| Formula | Space group | Case | Theory | Calculated E_g [eV] |
|---|---|---|---|---|
| Ga2CS | I-42d | on the lattice of Al2CS | DFT-LDA | 1.54 |
| Ni3AgAu2In6 intermetallic | R-3 | (0001) biaxial strain, ε_∥ = +4.5%, ε_⊥ = 0 | HSE06 hybrid DFT | 0.00 |
| AgSrPO4 | Cmcm | - | HSE06 hybrid DFT | 3.74 |
| tantalum titanium germanide (TaTiGe) | I4/mmm | - | DFT-LDA | 0.00 |
| Ba3In2Zn intermetallic | P4/mmm | - | HSE06 hybrid DFT | 0.00 |
| ordered AlSb0.75As0.25 | R-3m | pressurized to 3 GPa | GGA-PBEsol | 0.00 |
| Cs2HfF6 | Fm-3m | - | DFT-LDA | 6.90 |
| SrMgAu2Zn2 | P-3m1 | - | DFT-LDA | 0.00 |
| SnLiCsBr4Cl2 | C2 | - | DFT-LDA | 2.04 |
| Zn3Hg3Se4Te2 | Cm | - | r2SCAN+D3(BJ) | 0.34 |
| HfZrN2O | I4mm | - | MS2 | 2.01 |
| pyrite PtN2 | - | - | HSE06 hybrid DFT | 2.67 |